orthorhombic Y2Pt2In (space group Immm) was studied in PET-OMat-S (machine-learned potential) (remark: without LO-TO splitting), where its highest zone-center phonon equals 176 cm-1.

Within DFT (PBEsol), tetragonal TiTa2Si2 (space group P4/mbm) is found to have a formation energy of -0.74 eV/atom.

Within hybrid DFT (HSE06), tetragonal MgZn4STe4 (space group I-4m2) is found to have a calculated smallest direct gap of 2.222 eV.

Within DFT-LDA, W3ZrS7Te (space group P3m1) (remark: doubtful: the average over energy may be far from the value at the Fermi level itself, and can even change the other way) is found to have a density of states within about 0.4 eV of the Fermi level of 0.157 states/eV per atom.